Q: What does rev-vdW-DF2 give for the reaction ScCpCl* → Sc(Cp)* + Cl* on Sc/Si-terminated ScSi(010) (axes c < a < b) (remark: the program warned about an electronic state)?
A: The d(Sc–Cl) at the transition state for the bond being cleaved is 3.87 Å, the imaginary frequency of the transition state (magnitude, rigid slab) is 18 cm-1, the q_ads(TS), net Bader charge is -0.46 e and the zero-point energy contribution to the forward activation barrier is 0.01 eV.

Q: What does rev-vdW-DF2 give for the reaction Al(N(CH3)2)2* + ScCl3* → Al(N(CH3)2)2Cl* + ScCl2* on Al/Sc-terminated Al3Sc(111)?
A: The d(Sc–Cl) at the transition state for the bond being cleaved is 3.35 Å, the dTS(Al-Cl), forming bond is 2.37 Å, the imaginary frequency of the transition state (magnitude, rigid slab) is 43 cm-1 and the zero-point energy contribution to the forward activation barrier is 0.00 eV.